A W-on-Co substitution in D019 MoCo3 (1 out of 18) was studied in BEEF-vdW (remark: doubtful: it includes the strain energy of another functional's geometry), where its substitution energy equals 1.08 eV.